scalar-relativistic MP2 gives a pair of neutral O and Y atoms in vacuum (lowest potential curve found, separated-atom asymptote set to zero) (remark: not checked against measurements) an interaction energy (0.7 Å apart) of 220.8 eV, an interaction energy (0.8 Å apart) of 125.5 eV, an interaction energy (0.9 Å apart) of 70.13 eV, an interaction energy (1 Å apart) of 38.38 eV, an interaction energy (1.1 Å apart) of 19.88 eV and an interaction energy (1.2 Å apart) of 8.743 eV. RPBE//rev-vdW-DF2 predicts that CHCCHCHCCH adsorbed on Ru(10-11) (remark: the same calculation in rev-vdW-DF2 missed its lab check on binding energies) has a harmonic free energy of adsorption at 10 Pa (200 °C) of -3.38 eV, a harmonic free energy of adsorption at 10 Pa (300 °C) of -3.05 eV and a harmonic free energy of adsorption at 10 Pa (400 °C) of -2.72 eV. scalar-relativistic r2SCAN gives an isolated pair of neutral Be and Sb atoms (lowest electronic state found) a highest occupied orbital energy (0.125 Å apart) of -2.15 eV, a highest occupied orbital energy (0.15 Å apart) of -1.21 eV, a highest occupied orbital energy (0.2 Å apart) of -7.31 eV, a highest occupied orbital energy (0.25 Å apart) of -7.21 eV, a highest occupied orbital energy (0.3 Å apart) of -6.74 eV and a highest occupied orbital energy (0.35 Å apart) of -6.11 eV. r2SCAN on HSE06 geometries gives N on O's site next to Si on Hf's site in monoclinic HfO2 (space group P21/c) (charge +2, spin 1/2, on the O site with 3 Hf at a mean 2.08 Å, about C1 symmetry, nucleus: O with 3 Hf at 2.04 to 2.12 Å, 2.61 Å from the atom with the most spin) (remark: in a test radical the isotropic part was over 25% off the all-electron value) an isotropic ¹⁷O hyperfine coupling a of -16.8 MHz and an axial ¹⁷O hyperfine coupling b (A∥ = a + 2b) of -4.04 MHz.